First-principles data

crystal & symmetry & case & theory & result \\
\hline
bixbyite In2O3 & - & Ag substitutional on In, charge +2, on the In site with 6 O at 2.18 Å, atom: In with 6 O at 2.12 to 2.29 Å, 3.4 Å from the defect & r²SCAN & Bader charge of In (ground state) 1.93 e; change in the Bader charge of In (from the perfect crystal) 0.00 e \\
InGaZnO4 & P2/m & Mg on Zn's site next to interstitial F, Ga and Zn ordered in rows, charge -1 & r²SCAN & Bader charge of In (one atom 3.1 Å from the defect's centre) 1.93 e; Bader charge of In (one atom 3.2 Å from the defect's centre) 1.93 e; Bader charge of Ga (one atom 3.2 Å from the defect's centre) 1.93 e; Bader charge of In (one atom 3.9 Å from the defect's centre) 1.94 e; Bader charge of O (mean over 2 atoms 4.4 Å from the defect's centre) -1.31 e; Bader charge of O (one atom 5.5 Å from the defect's centre) -1.31 e \\